* alpha-aluminum oxide, lanthanum dopant on an aluminum site, neutral, La relaxed off the site, averaged over directions: r²SCAN + T-matrix and Boltzmann transport (remark: this method missed its lab check; may not be converged in the phonon mesh) critical defect concentration for a 10% drop in κL at 300 K 1.5e+19 per cm³, critical defect concentration for a 50% drop in κL at 300 K 2.6e+20 per cm³
* bare (111)-oriented copper surface, Zr atom (bonded to 4 Br, and to 3 Cu of the surface) of intact adsorbed ZrBr4, coverage 1.14 per nm²: r²SCAN+rVV10 shortest Zr–Br bond 2.63 angstrom, maximum bond distance r_max(Zr–Br) 2.67 angstrom, minimum adsorbate–substrate bond length d(Zr–Cu) 2.42 angstrom, maximum Zr–Cu bond distance to the substrate 3.23 angstrom, vertical position with respect to the top non-H surface atom prior to adsorption 2.2 angstrom